crystal  space group  method  result
pre-perovskite PTO  I4/m  GW (G0W0 from r²SCAN)  calculated band gap 4.08 eV
Sc6Ru5Ir  Immm  DFT (r2SCAN)  average Bader charge of Sc 1.50 e; average Bader charge of Ru -1.43 e; average Bader charge of Ir -1.87 e
KCoFeP2O8  P21/c  hybrid DFT (HSE06)  calculated minimum direct band gap 3.53 eV
CaFeCmHfO6  F-43m  r²SCAN+U  electron density-of-states effective mass 39 m_e; conduction band effective density of states Nc at 300 K 6e+21 cm^-3; E(next same-spin CB) − E(lowest CB) 0.01 eV; effective mass of a hole (m*h) 1.7 m_e; valence band DOS mass 5.3 m_e; valence band effective density of states Nv at 300 K 3e+20 cm^-3
Np3LiRb4S8  R-3m  r²SCAN+rVV10  magnetization M 0.62 μB/atom
vanadium monosulfide  P-6m2  DFT (r2SCAN)  average Bader charge of V 1.22 e; average Bader charge of S -1.22 e
Zr2KSe6  Immm  r²SCAN+rVV10  average Bader charge of K 0.81 e; average Bader charge of Zr 1.98 e; average Bader charge of Se -0.80 e
Ca4Te3  R-3m  r²SCAN+rVV10  Te 5s electron count per atom (filled states) 1.8; EF-referenced center of mass of the occupied Te 5s partial DOS -12.00 eV; Te 5p electron count per atom (filled states) 5.4; EF-referenced center of mass of the occupied Te 5p partial DOS -3.58 eV
KRb5At6  C2/m  r²SCAN+rVV10  formation enthalpy -1.51 eV/atom
Zn9Co2Y3  Immm  DFT (r2SCAN)  zz component of the Co electric-field-gradient tensor in its principal axis system -3.46 ×10²¹ V/m²; electric field gradient asymmetry η at the cobalt nucleus 0.53; Co quadrupolar coupling magnitude 35.2 MHz; position of the highest-frequency peak in the cobalt NQR spectrum 7.32 MHz
ZnBaF5  Immm  hybrid DFT (HSE06)  calculated band gap 0.71 eV
SnRh2Y2  C2/c  DFT (r2SCAN)  bulk modulus 109 GPa